GGA-PBEsol gives the neutral point defect B_i in Nb2CN (P-3m1, #164) (48-atom supercell) a density of states within about 0.4 eV of the Fermi energy of 0.359 states/eV per atom.
GGA-PBE gives the point defect N_C (next to 3 Si and 1 Ta) in TaWSi2C4 (P3m1, #156) (1 of 16 replaced) a density of states within about 0.4 eV of the Fermi energy of 0.381 states/eV per atom.
r2SCAN meta-GGA gives SnSi5GeC5 (Pm, #6) a density of states within about 0.4 eV of the Fermi energy of 0.070 states/eV per atom and an energy relative to the composition-weighted average of SnSi5Ge6 and SnSi5C6 in their Pm forms of 258.3 meV per atom.
r2SCAN meta-GGA predicts that HfTiCO (R3m, #160) has a density of states within about 0.4 eV of the Fermi energy of 0.352 states/eV per atom.
GGA-PBEsol gives HfZrTi4N6 (Pm, #6) a density of states within about 0.4 eV of the Fermi energy of 0.399 states/eV per atom and an energy relative to the composition-weighted average of ZrTi2N3 and HfTi2N3 in their P2/m forms of -1.123 meV per atom.
GGA-PBE predicts that Sb2AsPF (C2/m) has a density of states within about 0.4 eV of the Fermi energy of 0.165 states/eV per atom.
GGA-PBEsol gives the point defect Cu_Pt in FePtNi (P3m1, #156) (11.1% Cu substitution) a density of states within about 0.4 eV of the Fermi energy of 0.988 states/eV per atom, a DOS spin polarization near EF of -48.21 %, a net spin magnetisation per cell of 32.84 μ_B and a maximum local spin moment of 2.754 μ_B.
GGA-PBE gives the point defect La_Sr in SrCa5 (C2/m, #12) (1 of 6 replaced) a density of states within about 0.4 eV of the Fermi energy of 1.270 states/eV per atom.
rev-vdW-DF2 predicts that Fe substituting for Pt (site 1 of 5) in Pt5S7Se3 (P3m1) (20% Fe) has a density of states within about 0.4 eV of the Fermi energy of 0.350 states/eV per atom, a DOS spin polarization near EF of -43.43 %, a net spin magnetisation per cell of 1.412 μ_B and a maximum local spin moment of 1.381 μ_B.
PBE+D3(BJ) gives Re3WS6Se2 (P3m1, #156) (remark: doubtful: the average over energy may be far from the value at the Fermi level itself, and can even change the other way) a density of states within about 0.4 eV of the Fermi energy of 0.634 states/eV per atom.
GGA-PBEsol gives Ta2NbCN2 (Amm2, #38) a density of states within about 0.4 eV of the Fermi energy of 0.236 states/eV per atom.
GGA-PBEsol predicts that the point defect Ge_As in TlBPAs (R3m, #160) (7.69% Ge substitution) has a density of states within about 0.4 eV of the Fermi energy of 0.177 states/eV per atom.
GGA-PBEsol gives ordered In0.5Al0.5P0.5Sb0.5 (P3m1, #156) a density of states within about 0.4 eV of the Fermi energy of 0.128 states/eV per atom.
r2SCAN meta-GGA gives BaSrGa8 (C2/m) a density of states within about 0.4 eV of the Fermi energy of 0.248 states/eV per atom.
WC gives S substituting for N in MoN (P63/mmc) (1 in 16) a density of states within about 0.4 eV of the Fermi energy of 0.446 states/eV per atom.
PBE+D3(BJ) predicts that the point defect Fe_Mo (site 2 of 2) in TiMo2NbS8 (P3m1, #156) (1 of 6 replaced) has a density of states within about 0.4 eV of the Fermi energy of 0.417 states/eV per atom, a DOS spin polarization near EF of 16.07 %, a net spin magnetisation per cell of 1.658 μ_B and a maximum local spin moment of 1.167 μ_B.
GGA-PBE predicts that a neutral Ag vacancy in NaAg2 (Fd-3m) (24-atom cell) has a density of states within about 0.4 eV of the Fermi energy of 0.285 states/eV per atom.
PBE+D3(BJ) gives SnMo3S8 (P-6m2, #187) a density of states within about 0.4 eV of the Fermi energy of 0.080 states/eV per atom.
r2SCAN meta-GGA predicts that the neutral point defect Vac_Ir in rutile IrO2 (24-atom supercell) has a density of states within about 0.4 eV of the Fermi energy of 0.530 states/eV per atom.
r2SCAN meta-GGA predicts that the point defect Cl_S (next to 1 Ta and 2 W) in a sheet of TaWS4 (12.5% Cl substitution) has a density of states within about 0.4 eV of the Fermi energy of 0.240 states/eV per atom.
WC gives NaCl-type YAs a density of states within about 0.4 eV of the Fermi energy of 0.116 states/eV per atom.
TPSS gives Ge7C (P-43m, #215) a density of states within about 0.4 eV of the Fermi energy of 0.130 states/eV per atom.
GGA-PBE predicts that the point defect Ga_Si in GeSiC (C2/m, #12) (8.33% Ga substitution) has a density of states within about 0.4 eV of the Fermi energy of 0.094 states/eV per atom.
PBE+D4 predicts that In2CO (R3m, #160) has a density of states within about 0.4 eV of the Fermi energy of 0.191 states/eV per atom.